Compound; Case; Method; Remark; Result
W_5 cluster adsorbed on Cu(111); lowest-energy flat-lying configuration; r²SCAN+rVV10; -; "minimum intra-cluster W-W bond length 2.32 Å; nearest-neighbor distance to a surface Cu atom 2.51 Å; Q_Bader of the cluster 0.95 e; Hirshfeld net spin population N↑ − N↓ of the cluster 1.4 Bohr magnetons; cluster adhesion energy referenced to the unrelaxed gas-phase cluster in its supported shape (positive means bound) 12.34 eV"
a 3-atom W cluster on TiN(111), with a full layer of O in the places of the next N, and H on one O in three; lowest heaped or upright form; r²SCAN+rVV10; an idealized termination; "minimum intra-cluster W-W bond length 2.27 Å; nearest-neighbor distance to a surface O atom 2.01 Å; Q_Bader of the cluster 0.85 e; Hirshfeld net spin population N↑ − N↓ of the cluster 0.9 Bohr magnetons; cluster adhesion energy referenced to the unrelaxed gas-phase cluster in its supported shape (positive means bound) 3.74 eV"